{"compound": "MgPt12In3", "space_group": "P4/mmm", "method": "r²SCAN", "shear modulus [GPa]": 72.0, "Young's modulus [GPa]": 194, "Poisson ratio": 0.35, "density [g/cm³]": 17.7, "hydrostatic bulk modulus [GPa]": 216, "universal anisotropy index": 0.41}
{"compound": "Ba4YU3O12", "space_group": "C2/m", "method": "r²SCAN+U", "effective density of valence states at 300 K [per cm³]": 3.9e+20, "distance to the next valence band of its spin [eV]": 0.01, "distance to the valence top of the other spin [eV]": 2.80}
{"compound": "Sr5Pu3O12", "space_group": "P-62m", "method": "HSE06", "calculated band gap [eV]": 0.00}
{"compound": "Ba3La7Cr7Ti3O30", "space_group": "P1", "method": "r²SCAN+U", "energy above hull [meV/atom]": 8, "density [g/cm³]": 6.53}
{"compound": "thallium(I) perchlorate", "space_group": "Pnma", "method": "r²SCAN", "elastic constant (C44) [GPa]": 3.7, "elastic constant (C55) [GPa]": 6.7, "elastic constant (C66) [GPa]": 9.7}
{"compound": "Ir5In2Sn5", "space_group": "I4mm", "method": "r²SCAN", "absorption of a small sphere in water (400 to 700 nm) [μm²/μm³]": 12, "absorption of a small sphere in water (700 to 1350 nm) [μm²/μm³]": 6.1}
{"compound": "Fr5H3Br2", "space_group": "C2/m", "method": "HSE06", "calculated least direct gap [eV]": 3.62, "calculated band gap with spin-orbit coupling [eV]": 3.42, "calculated least direct gap with spin-orbit coupling [eV]": 3.60}
{"compound": "AlSnAsO6", "space_group": "P-31c", "method": "r²SCAN", "mean Bader basin volume (Al) [Å³]": 3.1, "mean Bader basin volume (Sn) [Å³]": 10.0, "mean Bader basin volume (As) [Å³]": 5.7, "mean Bader basin volume (O) [Å³]": 11.6}
{"compound": "EuNi2As2", "space_group": "I4/mmm", "method": "r²SCAN", "mean interband ε2 from 800 to 2500 nm": 31}
{"compound": "FeCoNi6", "space_group": "P4/mmm", "method": "r²SCAN", "net magnetic moment [μB per atom]": 1.19}
{"compound": "Fe2Ti3W(PO4)6", "space_group": "P1", "method": "r²SCAN+U", "electrons per atom (filled shells, Fe 3d)": 6.2, "band centre from the valence band top (filled shells, Fe 3d) [eV]": -4.65, "electrons per atom (filled shells, Ti 3d)": 1.9, "band centre from the valence band top (filled shells, Ti 3d) [eV]": -5.56, "electrons per atom (filled shells, W 5d)": 3.9, "band centre from the valence band top (filled shells, W 5d) [eV]": -3.05}
{"compound": "YNbRu2", "space_group": "P4/mmm", "method": "r²SCAN", "formation energy [eV per atom]": -0.38}
{"compound": "Gd2US5", "space_group": "Pnma", "method": "r²SCAN", "volume [Å³ per atom]": 21.9}
{"compound": "LaNi2", "space_group": "P6/mmm", "method": "r²SCAN", "interband ε2 (3 eV)": 15, "interband ε2 (5 eV)": 5.0}
{"compound": "Ba2Te3", "space_group": "P-1", "method": "r²SCAN+rVV10", "hole mass (at 14° from [1−11]) [m_e]": 0.39, "hole mass (at 21° from [11−1]) [m_e]": 1.0, "hole mass (at 7° from [1−1−1]) [m_e]": 3.0}
{"compound": "YGeSe", "space_group": "I4/mmm", "method": "r²SCAN", "electrons per atom (filled shells, Y 4d)": 1.9, "electrons per atom (filled shells, Ge 4s)": 1.5, "band centre from the Fermi level (filled shells, Ge 4s) [eV]": -7.92, "electrons per atom (filled shells, Ge 4p)": 2.7, "electrons per atom (filled shells, Se 4p)": 4.6, "band centre from the Fermi level (filled shells, Se 4p) [eV]": -2.99}